Formula  Case  Theory  Remark  E_FS relative to neutral site + free H atom [eV]
an O vacancy near the interface of SiO2 on the polar faces of GaN  3.0 Å into the amorphous SiO2 from interface 1, the Ga face, (0001), of GaN against SiO2, total charge 0, reaction: among the atoms of Si-Si + a free H atom, a step that breaks Ga-O and forms Si-H  r2SCAN+rVV10  one path at one site in one model; not checked against measurements  -1.92
an O vacancy near the interface of SiO2 on the polar faces of 4H-SiC  3.5 Å into the amorphous SiO2 from interface 1, the Si face, (0001), of 4H-SiC against SiO2, total charge 0, reaction: Si-Si + a free H atom → Si• + H-Si, or a bridge of H  r2SCAN+rVV10  one path at one site in one model; the products have a lower arrangement; not checked against measurements  -1.83